Calculated properties

When a surface Ge atom (bonded to 3 Ge, and to Al of the adsorbate; 0.2 Å below the adsorbate-free surface's top heavy atom) beside the adsorbed product of the step AlMe2(OiPr) → AlMe(OiPr)* + Me* on clean Ge(100)-p(2×2) surface with asymmetric dimers (surface concentration Γ = 0.78 nm⁻²) is calculated with r2SCAN on r2SCAN+rVV10 geometries (remark: the product may have lower forms), the Bader charge of Ge (ground state) is -0.56 e and the Bader charge of Ge (with the core hole, counting its charge) is -0.79 e.

We ran r2SCAN on the Σ3 (111)[11̄0] symmetric tilt grain boundary in fcc Ag (tensile loading along the GB normal, 0 K, lateral cell constrained, 12 sites, minimum in-plane width 2.9 Å, GBs 14 Å apart, E_cut = 450 eV, strain referred to the clean bicrystal length) and found that its distance between the Ag-Ag neighbours that the load stretches most (at 0% strain) is 2.90 Å and its radius of the largest void, to the nearest nucleus (at 0% strain) is 2.0 Å.

When ZrN [Fm-3m] (in biaxial tension in (100), equal strains in the plane, free along its normal) is calculated with RPBE, the mean in-plane true stress (at 0.8% biaxial strain) is 4.14 GPa, the mean in-plane true stress (at 2% biaxial strain) is 9.64 GPa, the mean in-plane true stress (at 4% biaxial strain) is 17.1 GPa, the mean in-plane true stress (at 6% biaxial strain) is 22.6 GPa and the mean in-plane true stress (at 8% biaxial strain) is 26.4 GPa.

When InP [P6₃mc] (WZ, [101̄0] tension, other σ_ij = 0) is calculated with PBEsol (remark: the same calculation in r2SCAN missed its lab check), the ideal tensile strength (first peak of the true stress) is 11.9 GPa.

We ran G0W0@ωB97X-D3(BJ)//ωB97X-D3(BJ) on gaseous Sc(NHMe)3 (name: tris(methylamido)scandium) (remark: not checked against measurements) and found that its binding energy of occupied level 7 (counted from the highest, with levels of like energy grouped) is 14.0 eV, its binding energy of occupied level 8 (counted from the highest, with levels of like energy grouped) is 14.4 eV, its binding energy of occupied level 9 (counted from the highest, with levels of like energy grouped) is 15.2 eV, its binding energy of occupied level 10 (counted from the highest, with levels of like energy grouped) is 15.5 eV, its binding energy of occupied level 11 (counted from the highest, with levels of like energy grouped) is 15.6 eV and its binding energy of occupied level 12 (counted from the highest, with levels of like energy grouped) is 20.9 eV.

We ran TASK on r2SCAN geometries on Hg-substituted GaN (P63mc, Ga-site dopant fraction 1.39%, dopant density 6.1×10²⁰ cm⁻³) (neutral dopants in a periodic supercell, undoped r2SCAN lattice parameters, without SOC) (remark: not checked against measurements; its carriers are neither clearly free nor bound; the valence band edge is ill-defined) and found that its computed mean energy of the minority-spin impurity band in the gap (above the valence band edge) is 0.15 eV, its computed bottom of the minority-spin impurity band in the gap (above the valence band edge) is 0.07 eV, its computed top of the minority-spin impurity band in the gap (above the valence band edge) is 0.24 eV, its filling of the minority-spin impurity band in the gap is 52 %, its share on Hg of the minority-spin impurity band in the gap is 13 % and its share on Hg's neighbors of the minority-spin impurity band in the gap is 37 %.

We ran optB88-vdW//rev-vdW-DF2 on the SiHCl₃* → SiCl₃* + H* step on Si-terminated NbSi₂(101̄2) at a N(CH₃)₂ precoverage of 3.9 nm⁻² (surface cell area 1.53 nm²) (remark: the same calculation in rev-vdW-DF2 missed its lab check on clean surfaces' barriers; the surface itself rearranges; the barrier may be too low, as DFT didn't follow the whole path) and found that its activation barrier from the adsorbed reactant is 0.88 eV and its energy of the transition state relative to the gas-phase reactant is 0.33 eV.

When the product complex of the gas-phase ligand exchange TaHF4 + AlH3 → TaH2F3 + AlH2F (singlet) is calculated with r2SCAN-D4//ωB97X-D3(BJ) (remark: not checked against measurements), the enthalpy at 298 K relative to the separated reactants is -138.0 kJ/mol.

We ran r2SCAN+rVV10//rev-vdW-DF2 on the Al(N(CH₃)₂)(CH₃)₂ adsorbate on the Al-terminated ZrAl₃(110) surface (D0₂₃ structure) (remark: the same calculation in rev-vdW-DF2 missed its lab check; some starts fell apart, so it may be short-lived) and found that its adsorption energy (negative if bound) is -2.22 eV and its formation energy (against Al(s), CH4(g), NH3(g) and H2(g)) is 1.00 eV.

We ran binary-encounter-Bethe (BEB) theory on G0W0 levels//ωB97X-D3(BJ) on gaseous CH2FCF3 (name: 1,1,1,2-tetrafluoroethane) (remark: not checked against measurements) and found that its electron-impact ionization rate coefficient (Maxwellian electrons, kT = 2 eV) is 1.9e-17 m³/s, its electron-impact ionization rate coefficient (Maxwellian electrons, kT = 3 eV) is 3.3e-16 m³/s, its electron-impact ionization rate coefficient (Maxwellian electrons, kT = 5 eV) is 3.9e-15 m³/s and its electron-impact ionization rate coefficient (Maxwellian electrons, kT = 10 eV) is 3.3e-14 m³/s.

When a Ga atom (bonded to 4 O; 3.33 Å from the defect) at an O vacancy holding two H (charge 0; as two H on metals; the missing O was bonded to 3 Ga; nearest metals Ga at 2.0 Å, Ga at 2.1 Å, Ga at 2.5 Å, Ga at 3.4 Å and In at 3.5 Å) in amorphous oxide of In and Ga in the atomic ratio 1:5 is calculated with LAK on r2SCAN geometries (remark: such values missed their lab check; a learned potential made the glass), the quadrupole coupling C_Q of ⁷¹Ga is 14.9 MHz.

We ran r2SCAN on r2SCAN+rVV10 geometries on a surface Cu atom (bonded to 9 Cu, and to S of the adsorbate; 0.1 Å above the adsorbate-free surface's top heavy atom) beside intact adsorbed HexSH on clean Cu(111) (surface concentration Γ = 0.67 nm⁻²) and found that its Bader charge of Cu (ground state) is 0.09 e and its Bader charge of Cu (with the core hole, counting its charge) is 0.59 e.

We ran r2SCAN+rVV10 on wurtzite GaN co-doped with Mg (12.5% of cation sites) and W (4.17% of cation sites) (stress-free, single Ga₄₀Mg₆W₂N₄₈ special quasirandom structure, lowest-barrier path found without constraints for polarization reversal in 48 formula units) and found that its volume per cation site (at the transition state) is 23.72 Å³, its c/a ratio (at the transition state) is 1.629 and its computed band gap (at the transition state) is 1.6 eV.

When CdTe [F4̄3m] (sheared along [110] on (001), cell otherwise free to relax) is calculated with r2SCAN, the volume change (at 36.8% shear strain) is -2.6 % and the volume change (at 38.5% shear strain) is 1.7 %.

When Si2H6 adsorbed on Mo(110) precovered with 3.6 Br per nm² (1.12 nm² cell) is calculated with r2SCAN+rVV10//rev-vdW-DF2 (remark: the same calculation in rev-vdW-DF2 missed its lab check on clean surfaces; an adsorbate has partly split; it may split as it lands), the adsorption energy (negative if bound) is -4.35 eV.

We ran r2SCAN+rVV10//rev-vdW-DF2 on Al(N(CH3)3) adsorbed on Al-terminated Ni2Al3(10-11) (remark: the same calculation in rev-vdW-DF2 missed its lab check) and found that its formation energy (against Al(s), CH4(g), NH3(g) and H2(g)) is 1.80 eV.

We ran PBEsol on Sc on Ta's site at the 1/2⟨111⟩ 71° mixed dislocation in Ta [Im-3m] (Burgers vector 1/2⟨111⟩, line along ⟨111⟩, glide plane (110), one defect per 8.5 Å of line) (remark: the same calculation in r2SCAN missed its lab check) and found that its binding energy to the dislocation (positive if they attract) is 0.59 eV.

We ran rev-vdW-DF2 on the band of the symmetric C-H stretch of CH3 bonded to O (2 modes per cell) at the reacting site after the step O-Hf(OMe)3* + H2O → O-Hf(OH)(OMe)2* + MeOH (earlier: Hf(OMe)4 monomer binds at O-H and loses OMe as MeOH) on alpha-cristobalite SiO₂ (101) surface carrying 4.9 × 10¹⁴ single silanols/cm² (cell area 1.6 nm²) (remark: the product may have lower forms) and found that its mean length of the stretching bonds is 1.104 Å.

We ran B3LYP-D4/C-PCM on aqueous germanium–hydrogen bond oxidation in the Ge(SiH₃)₂(OH)–H cluster model of SiGe with HO₂⁻ as the oxidizing agent (3 additional explicit water molecules, 1 M etchant, single-step oxidation) (remark: this method missed its lab check; ωB97M-V's barriers for Ge and SiGe are far above those from measured etch rates) and found that its Gibbs energy rise at 25 °C (between the two points that set ωB97M-V's barrier) is 99.6 kJ/mol.

We ran rev-vdW-DF2 on the band of the skeletal bend at C bonded to three C, Pt and Ru (mixed with the rock of CH2 bonded to C and Ru; Pt-C stretch of CH3 bonded to Pt; the 2nd highest in wavenumber of 4 such; one mode per cell) at the reacting site after the step Pt(MeCp)Me3 → C9H15Pt* + H* (Pt(MeCp)Me3 dissociates at a C-H bond of the ring's methyl) on Ru(0001), with a quarter layer of O in hcp hollows (2×2) (cell area 1.0 nm²) (remark: not checked against measurements; the product may have lower forms) and found that its infrared intensity (per cell, field normal to the surface) is 26 km/mol.

When the WO₃ model cluster WO₂(OH)-OWO₂OH at the first transition state of its tungsten–oxygen bond cleavage by HF in aqueous medium (no further explicit waters, etchant at 1 mol/L, a path on which the metal first binds the new group; at this point: W-F forms and H transfer) is calculated with B3LYP-D4/C-PCM, the W-O distance (bond to the leaving group) is 1.973 Å, the magnitude of the imaginary frequency is 540 cm-1, the W-F distance (forming bond) is 2.276 Å and the angle between the forming bond and the bond to the leaving group is 79 degrees.

We ran r2SCAN on r2SCAN+rVV10 geometries on a Cl atom (bonded to Ga, and to Hf of the surface; one of 2 alike) of intact adsorbed GaCl3 on hydroxylated (1̄11) face of monoclinic-phase HfO₂ bearing 2.3 terminal and 2.3 bridging OH groups per square nanometer (surface concentration Γ = 0.76 nm⁻²) and found that its Bader charge of Cl (ground state) is -0.59 e, its Bader charge of Cl (with the core hole, counting its charge) is 0.08 e, its adsorbate's gain of Bader electrons with the core hole (which overstates the charge transfer) is 0.18 and its range of the initial-state Cl 2p3/2 shifts over the like atoms (highest less lowest) is 0.19 eV.

We ran PW6B95-D3(BJ)//ωB97X-D3(BJ) on the gas-phase silylation SiH2I2 + Si2Cl6 → SiHI2SiCl3 + SiHCl3 (remark: not checked against measurements) and found that its reaction enthalpy at 298 K is -11.8 kJ/mol.

We ran HSE06 (partly with r2SCAN force constants) + T-matrix and Boltzmann transport on Sc on In's site in bixbyite In2O3 [Ia-3] (C2-symmetric In site, charge +2, no free-carrier scattering, 1e20 defects/cm³) (remark: the same calculation in r2SCAN missed its lab check on dopants that give free carriers; the defect's scattering is probably a little low) and found that its lattice thermal conductivity at 300 K (with only the defect's force-constant change) is 11.4 W/(m K).

When Cu_Mo substitutional defect at the coincidence-site interface of tetragonal-phase MoSi₂(110) and N-terminated TiN(111) (most stable site, solute coverage 1 atom per 0.71 nm², 4:9 coincidence cell, 0.1° rotation, TiN strained 0.9% and 0.6%) is calculated with r2SCAN (remark: an idealized interface, with no sites tried inside the TiN), the shortest Cu-N distance from the solute is 1.99 Å, the shortest Cu-Si distance from the solute is 2.31 Å, the shortest Cu-Mo distance from the solute is 2.72 Å, the shortest Cu-Ti distance from the solute is 2.74 Å, the Bader charge of the Cu solute is 0.13 e and the Voronoi volume of the Cu solute is 13.9 Å³.

When one HCl molecule in GeSe₂ (amorphous) (at the transition state in the bottleneck of one simulation cell, centered 2.49 Å from the nearest atom of the unperturbed glass, shortest contact H···Se 2.13 Å) is calculated with r2SCAN+rVV10 (remark: a learned potential made the glass; one of the path's saddles is unconfirmed, so the barrier may be too low), the Bader charge of the molecule is -0.10 e, the bond length in the molecule is 1.331 Å, the largest displacement of an atom of the glass is 0.84 Å and the strain energy of the glass is 0.53 eV.

When the recoil ejection of Al from the surface of (111)-oriented aluminum with 1.2 × 10¹⁴ oxygen atoms/cm² added to its bare surface (0 K, 0.83 nm² cell, Al kicked outward along the normal, 9 Al-Al and 1 Al-O bonds to the surface, 0.76 Å below the topmost atom) is calculated with r2SCAN molecular dynamics (remark: this method missed its lab check on differences between elements' cohesive energies; from the kinematics of one elastic head-on hit from behind, so not a sputtering threshold), the minimum He ion energy to give the threshold recoil is 11.3 eV, the minimum Ne ion energy to give the threshold recoil is 5.20 eV, the minimum Ar ion energy to give the threshold recoil is 5.29 eV, the minimum Kr ion energy to give the threshold recoil is 6.90 eV, the minimum Xe ion energy to give the threshold recoil is 8.99 eV and the minimum electron energy to give the threshold recoil is 59.1 keV.

When a H–Pd defect pair (Hᵢ–Pd_{Si}) in diamond cubic Si (lowest-energy configuration for each charge state) is calculated with HSE06 (remark: the spin is unsure), the lowest principal value of the elastic dipole (positive if it expands the crystal) (charge -1, Fermi level at the valence band top) is -10.7 eV, the middle principal value of the elastic dipole (positive if it expands the crystal) (charge -1, Fermi level at the valence band top) is 3.0 eV and the highest principal value of the elastic dipole (positive if it expands the crystal) (charge -1, Fermi level at the valence band top) is 7.3 eV.

When Au on Hf's site in HfZrO4 [Pc] (net spin 1 μB at charge -4 and 0 μB at charge -5, in a metastable form at charge -4) is calculated with r2SCAN (remark: one charge is never the lowest (negative U); it has rearranged away from the named sites; an unsure charge correction; such energies were too low in their lab check), the vertical emission energy if radiative (electron capture at charge -4) is 0.59 eV and the vertical photoionization energy (electron release from charge -5) is 2.65 eV.

We ran DD-r2SCAN on Al on Ga's site next to a vacancy of N in wurtzite GaN [P63mc] (net spin 0 μB at charge +3 and 1 μB at charge +2) (remark: one charge is never the lowest (negative U); the pair isn't bound at some charges; from an extrapolated curve; such barriers missed their lab check, and real ones can be far lower) and found that its classical capture barrier from the configuration-coordinate curves (electron capture at charge +3) is 1.15 eV.

We ran BEEF-vdW on rev-vdW-DF2 geometries on an ordered monolayer of the alkyne C8H6 (R-C≡CH → RCC* + ½ H2, R = phenyl) on clean Au(111) (3.43 molecules/nm², 1 per cell) (remark: not checked against measurements; without the herringbone reconstruction) and found that its reaction energy per molecule (from the uncoated surface and the gas, negative if favourable) is 0.31 eV and its work function of the uncoated surface is 5.37 eV.

When the reaction SiCl4* → SiCl3* + Cl* on Co/Si-terminated CoSi(100) precovered with 1.3 iPr-amd per nm² (1.56 nm² cell, iPr-amd: N,N'-diisopropylacetamidinate) is calculated with RPBE//rev-vdW-DF2 (remark: any barrier to entering the layer is left out; DFT didn't follow the whole path), the energy of the transition state relative to the gas-phase reactant is 1.99 eV.